Computed values

When Ba₂Ag₂Sn (C2/c, #15) is calculated with DFT-PBEsol, the formation enthalpy is -0.46 eV/atom.

When PbCd4Te5 (Imm2) is calculated with PET-OMat-S (machine-learned potential), the formation enthalpy is -0.40 eV/atom.